compound; case; method; remark; C_Q (e²qQ/h) of ¹¹⁵In [MHz]
amorphous InGaZnO4; "In atom (bonded to 6 O; 2.74 Å from the defect) at interstitial H (charge -1; as H on metal; nearest metals Zn at 1.8 Å, Ga at 1.8 Å, In at 2.1 Å, In at 2.7 Å and Zn at 3.1 Å)"; LAK on r²SCAN geometries; "such values missed their lab check, which had only other elements; a learned potential made the glass; usually not the lowest form at this charge; the sign means little, as η is near 1"; -66